DFT results

Q: What does GGA-PBE give for a neutral Cd-on-Zn antisite defect (Cd_{Zn}) in ordered Cd0.5Zn0.5S (P63mc, no. 186) (supercell size: 32 atoms)?
A: The calculated width of the largest electronic gap close to EF is 1.310 eV and the calculated gap between the highest occupied and lowest unoccupied levels is 1.310 eV.